Calculated properties

At the PBE+U level, the ScCu3In2O6(010) surface (space group C2/m) (4.9 Å film) (remark: doubtful: it includes the strain energy of another functional's geometry) shows an E_surf of 0.99 J/m2.

At the GGA-PBE level, the (100) surface of GaAl4As5 (space group I-4) (13.5 Å film) (remark: doubtful: it includes the strain energy of another functional's geometry) shows an E_surf of 1.18 J/m2.

According to GGA-PBEsol, the Ba2Bi2O2Se3(010) surface (space group C2/m) (8.3 Å film) has an E_surf of 0.54 J/m2.

At the GGA-PBE level, the (010) surface of Ni2Si (space group Pnma) (3.7 Å film) (remark: doubtful: it includes the strain energy of another functional's geometry) shows an E_surf of 2.00 J/m2.

At the GGA-PBEsol level, the o-ZrRuP(001) surface (3.6 Å film) shows an E_surf of 2.37 J/m2.

At the PET-MAD-S 1.6 (machine-learned potential) level, the ordered Mg0.5Zn0.5F2(100) surface (space group Cmmm) (12.9 Å film) shows an E_surf of 0.62 J/m2.

According to GGA-PBE, the TaW2C3(11-20) surface (space group P-6m2) (8.8 Å film) (remark: doubtful: it includes the strain energy of another functional's geometry) has an E_surf of 3.53 J/m2.

At the GGA-PBE level, the Tl2CO(11-20) surface (space group P3m1) (3.8 Å film) shows an E_surf of 0.43 J/m2.